Simulation summary

* InGaZnO₄ with an amorphous structure, Ga atom (bonded to 4 O; 3.43 Å from the defect) at an O vacancy holding two H (charge 0; as two H on metals; the missing O was bonded to 1 In, 1 Ga and 1 Zn; nearest metals Ga at 1.8 Å, Zn at 2.2 Å, In at 2.3 Å, Zn at 2.8 Å and Ga at 3.6 Å): r²SCAN (remark: not checked against measurements; a learned potential made the glass; includes a lasting rearrangement of the glass; with the core hole its sign may differ) initial-state Ga 1s binding-energy shift (relative to its element's mean in the defect-free film) -0.30 eV, initial-state Ga 1s binding-energy shift (relative to the same atom without the defect) 0.17 eV